DFT results

compound	symmetry	case	theory	remark	result
Zr(CH₃)₂* → Zr(CH₂)(CH₃)* + H* step on ZrSi₂(021) with Si termination and axes c < a < b	-	-	harmonic transition-state theory on RPBE//rev-vdW-DF2	-	base-10 logarithm of the forward reaction rate constant in s⁻¹ at 200 °C 4.3; base-10 logarithm of the forward reaction rate constant in s⁻¹ at 300 °C 5.6; base-10 logarithm of the forward reaction rate constant in s⁻¹ at 400 °C 6.6; lg(k_rev/s⁻¹) at 300 °C, site-normalised, unit coverages 0.1
diamond-cubic Ge	Fd-3m	(Oᵢ + N_Ge) complex, q = 0, C1, experimental lattice constants	DFT (r2SCAN)	the cell may be too small	⟨d(O–Ge)⟩ (defect O, 2 neighbors, 64-site cell, 1 k-point) 1.776 Å; ⟨d(N–Ge)⟩ (defect N, 3 neighbors, 64-site cell, 1 k-point) 1.958 Å; total spin magnetic moment 1 μ_B
wurtzite AlN	-	(C_N + Be_Al) complex, charge +1, spin 1/2, about Cs symmetry, nucleus: Al with 4 N at 1.87 to 2.02 Å, 3.0 Å from the atom with the most spin, mean of 2 alike	PBEsol on HSE06 geometries	this charge is never the stable one	²⁷Al CQ 9.30 MHz; local spin population from Voronoi analysis 0.019 electrons
Ru(0001) with 0.25 ML of O in hcp hollows, (2×2)	-	band of the Mo-Cl stretch of Cl bonded to Mo and Ru (one mode per cell) at the reacting site after the step MoO2Cl2 → MoO2Cl* + Cl*, cell covering 1.0 square nanometres	rev-vdW-DF2	such values missed their lab check in r2SCAN+rVV10; the product may have lower forms	harmonic wavenumber 310 cm⁻¹